| crystal | system | method | remark | result |
|---|---|---|---|---|
| bare Cu(111) | (cyclopentadienyl)tris(dimethylamido)hafnium adsorbed on a full inhibitor layer of 1-octanethiol (bound by OctSH → C8H17S* + ½ H2; 6.1 per nm²), 1.48 nm² cell | transition-state theory on optB88-vdW//r2SCAN+rVV10 | not checked against measurements; with estimated vibrations | log10 of the rate constant for non-dissociative desorption in s⁻¹ at 150 °C 11.9 |
| bare Ru(0001) | reaction Hf(NMe2)4 → Hf(NMe2)3* + NMe2* (Hf(NMe2)4 = tetrakis(dimethylamido)hafnium) at a full inhibitor layer of 1,2,4-triazole (bound by triazole → C2H3N3*; 3.8 per nm²), 1.57 nm² cell | r2SCAN+rVV10 | not checked against measurements; the inhibitors move aside, over an unknown barrier | ΔE<sub>rxn</sub> (separated reactants → adsorbed products) -0.17 eV |